Computed values

| Crystal | Symmetry | System | Functional | Result | expt. |
|---|---|---|---|---|---|
| AgTeF6 | No. 225 | ε_biax = +2.4% in the (111) plane, all other strains zero | HISS | theoretical electronic band gap 0.00 eV | - |
| Na2TaBiO6 | R3 | - | r2SCAN meta-GGA | static dielectric constant κ 50.9 | - |
| Rb4HClBr2 | No. 10 | - | GGA-PBEsol | Debye temperature from elastic constants 154.0 K | - |
| SrInZn2Ga | Imm2 | - | PET-OMAD-S (machine-learned potential) | K0 52 GPa | - |
| Au3BiS4 | I-42m | - | HISS | theoretical electronic band gap 0.00 eV | - |
| MgZn7S4Se4 | No. 156 | - | GGA-PBEsol | static dielectric constant κ 9.4 | - |
| beta-lead dioxide | - | ε_biax = -2.4% in the (100) plane | DFT-LDA | theoretical electronic band gap 0.24 eV | unstrained PbO2 (β, P42/mnm): optical gap 1.7 eV |
| intermetallic Ta2Co3Cu | No. 166 | shear strain of +6.75% between the [0001] and [1-100] directions | HSE06 hybrid DFT | lowest ω_opt(Γ) (< 0 if imaginary) -56.42 cm-1 | - |